[r²SCAN] monoclinic Bi₅Ba₅O₁₃ (C2): per-atom electron population of the occupied Ba(5p) states = 5.9, occupied Ba 5p band centre relative to the VBM = -12.32 eV, per-atom electron population of the occupied Bi(6s) states = 1.5, occupied Bi 6s band centre relative to the VBM = -9.13 eV, per-atom electron population of the occupied Bi(6p) states = 1.5, occupied Bi 6p band centre relative to the VBM = -4.27 eV
[r2SCAN+rVV10] triclinic HgMgK₂I₆ (P1): Vzz(Mg) = -1.34 ×10²¹ V/m², Mg-site field-gradient asymmetry parameter = 0.49, size of the Mg NMR quadrupolar coupling CQ = 6.44 MHz, highest pure quadrupole resonance frequency of magnesium = 1.85 MHz
[r²SCAN] tetragonal Sn₄InCu₃Sr₂ (P4̄m2): bulk resistivity times mean free path along the axis where the product is largest = 62.3 ×10⁻¹⁶ Ω m²
[r²SCAN] HfTiMn2 (P4/mmm): ε2 at 0.5 eV excluding the intraband (Drude) term = 36, ε2 at 0.75 eV excluding the intraband (Drude) term = 21, ε2 at 1 eV excluding the intraband (Drude) term = 16, ε2 at 1.25 eV excluding the intraband (Drude) term = 9.6, ε2 at 1.5 eV excluding the intraband (Drude) term = 7.2, ε2 at 2 eV excluding the intraband (Drude) term = 8.4
[r²SCAN] orthorhombic Co₃TaSc₂ (Cmmm): bulk resistivity times mean free path along the axis where the product is largest = 29.3 ×10⁻¹⁶ Ω m², transport spin polarisation = 60 %
[r²SCAN] tetragonal Au₄MnZr (P4/mmm): Au–Au nearest-neighbor distance = 2.78 Å, shortest Mn–Au bond length = 2.84 Å, shortest Zr–Au bond length = 2.90 Å
[r²SCAN] trigonal Ag₃MgY₂ (P3̄m1): reflection dip wavelength λ_dip = 430 nm, reflectance at the dip minimum = 34 %
[r²SCAN] orthorhombic Rh₆MnSc₅ (Immm): Fermi-level density of states = 0.23 per eV per atom
[r²SCAN] monoclinic Ca₂P₂O₇ (C2/m): conduction-band effective mass along the [101̄] axis = 0.50 mₑ, electron effective mass along b = 0.55 mₑ, electron effective mass along a direction 23° from [101] = 0.59 mₑ
[r2SCAN+rVV10] monoclinic Bi₂TeSeI₂ (Pm): intralayer electron effective mass = 0.21 mₑ, me* (DOS) = 0.33 mₑ, conduction band effective density of states Nc at 300 K = 4.9e+18 per cm³, energy separation to the next conduction band = 0.53 eV, hole effective mass mh* = 1.4 mₑ, in-plane mh* = 1.2 mₑ
[r2SCAN+rVV10] CdGa2SnAs4 (I-42m): Vzz(Cd) = -1.84 ×10²¹ V/m², Cd-site field-gradient asymmetry parameter = 0.00, Vzz(Ga) = 1.53 ×10²¹ V/m², Ga-site field-gradient asymmetry parameter = 0.00, size of the Ga NMR quadrupolar coupling CQ = 6.35 MHz, highest pure quadrupole resonance frequency of gallium = 3.17 MHz
[r2SCAN + spin-orbit coupling] Li2Sr3Mg2Bi4 (P-3m1): electronic band gap at the r2SCAN+SOC level = 0.51 eV
[r²SCAN] tetragonal AuScSr (P4/nmm) (remark: metallic, and in good metals electrons carry most of the heat): B/G ratio = 3.02, longitudinal wave velocity = 3.16 km/s, transverse sound velocity = 1.51 km/s, mean sound velocity vm = 1.70 km/s, Debye temp. = 166 K, minimum lattice thermal conductivity = 0.37 W/mK
[r²SCAN] monoclinic NpSr₂KCl₈ (P2/m), Np-237 Moessbauer spectrometry: Np isomer shift δ (vs. NpAl₂) = 31 mm/s
[r²SCAN] tetragonal Ag₂YLa₂ (P4/mbm): reflection dip wavelength λ_dip = 420 nm, reflectance at the dip minimum = 38 %
[r²SCAN] rhombohedral Cs₂SrSe₂O₆ (R3̄m): in-plane (ab) hole effective mass = 17 mₑ, c-axis hole effective mass = 2.0 mₑ
[r²SCAN] Rb3MgH5 (I4/mcm): me* (DOS) = 1.9 mₑ, conduction band effective density of states Nc at 300 K = 6.8e+19 per cm³, energy separation to the next conduction band = 0.02 eV, hole effective mass mh* = 1.4 mₑ, hole density-of-states effective mass = 1.3 mₑ, effective density of states in the valence band at 300 K = 3.9e+19 per cm³
[r²SCAN] La2Pd3Ga5 (Ibam): per-atom electron population of the occupied Ga(4s) states = 1.1, mean energy of the filled gallium 4s states measured from the Fermi level = -6.42 eV, per-atom electron population of the occupied Ga(4p) states = 2.1, mean energy of the filled gallium 4p states measured from the Fermi level = -2.79 eV
[r²SCAN] Fe4Pd5Au (P4/mmm): optical dielectric constant (real part, 633 nm) = -8.2, imaginary relative permittivity (2nk) at 633 nm = 21
[r2SCAN+rVV10] SrGdCuTeSe2 (Cmcm): size of the Gd NMR quadrupolar coupling CQ = 108 MHz, highest pure quadrupole resonance frequency of gadolinium = 60.1 MHz, Vzz(Cu) = 1.50 ×10²¹ V/m², Cu-site field-gradient asymmetry parameter = 0.47, size of the Cu NMR quadrupolar coupling CQ = 7.98 MHz, highest pure quadrupole resonance frequency of copper = 4.13 MHz
[r²SCAN] tetragonal Au (I4/mmm): bandgap calculated with spin–orbit coupling (SOC) = 0.00 eV [experiment: Au (Fm-3m): band gap 0 eV (a metal, no gap)]
[r²SCAN] trigonal Cu₂MgSrSi₂ (P3̄m1): ε2 at 3 eV excluding the intraband (Drude) term = 16, ε2 at 5 eV excluding the intraband (Drude) term = 7.8
[r²SCAN] cubic AuHf₃C (Pm3̄m): reflectance at 450 nm = 53 %, reflectance at 550 nm = 45 %, reflectance at 633 nm = 41 %, reflectance at 650 nm = 41 %
[HSE06] monoclinic Mo₂YBa₃O₉ (C2/m): calculated electronic band gap = 1.24 eV
[r²SCAN] monoclinic GaY₄PSe₂ (P2/m): formation enthalpy = -1.70 eV atom⁻¹
[r2SCAN+rVV10] monoclinic BiAgTl₂Cl₆ (P2₁/c): per-atom electron population of the occupied Tl(6s) states = 2.0, occupied Tl 6s band centre relative to the VBM = -3.69 eV, per-atom electron population of the occupied Tl(6p) states = 0.7, per-atom electron population of the occupied Ag(4d) states = 9.9, occupied Ag 4d band centre relative to the VBM = -2.09 eV, per-atom electron population of the occupied Bi(6s) states = 2.0
[r²SCAN] tetragonal Cu₂BiGdO₂S₂ (P4mm): energy above the convex hull = 4 meV atom⁻¹, cohesive energy = 4.70 eV atom⁻¹, ρ = 7.77 g/cc, ΔEf with SOC = -1.432 eV atom⁻¹
[r²SCAN] orthorhombic Co₂YSiC (Cmcm): optical dielectric constant (real part, 633 nm) = 3.1, imaginary relative permittivity (2nk) at 633 nm = 24
[r2SCAN+rVV10] monoclinic TiNaCsS₃ (C2/c): shortest Ti–S bond length = 2.19 Å, shortest Na–S bond length = 2.73 Å, shortest Cs–S bond length = 3.42 Å
[r2SCAN+U] monoclinic KCrCO₇P (P2₁): magnetic moment at the Cr site = 1.75 μB
[r²SCAN] orthorhombic SnPdCe (Pnma): ωp = 2.06 eV, rms electron group velocity at EF = 2.15 ×10⁵ m/s, ρ·λ = 27.9 ×10⁻¹⁶ Ω m², minimum plasma frequency = 1.81 eV, largest principal value of ωp = 2.18 eV, product of bulk resistivity and mean free path (ρ0λ) along the optimal axis = 24.6 ×10⁻¹⁶ Ω m²
[r2SCAN+rVV10] tetragonal SnSr₂BaO (P4/mmm) (remark: metallic, and in good metals electrons carry most of the heat): B/G ratio = 1.33, longitudinal wave velocity = 4.28 km/s, transverse sound velocity = 2.62 km/s, mean sound velocity vm = 2.89 km/s, Debye temp. = 281 K, minimum lattice thermal conductivity = 0.56 W/mK